Simulation summary

## Ti2TaNb3 (No. 2), (010)-oriented surface, d_slab = 5.3 Å
PBEsol results
computed Eg: 0.0 eV

## Cu2CdIn2Se5 (No. 8), (010)-oriented surface, d_slab = 4.1 Å
HSE06 results
computed Eg: 1.8 eV

## Pt3Cu2 (No. 12)
HISS results
computed Eg: 0.0 eV

## MgCdZn2Te4 (No. 160), (11-20)-oriented surface, d_slab = 6.6 Å
HSE06 results
computed Eg: 2.6 eV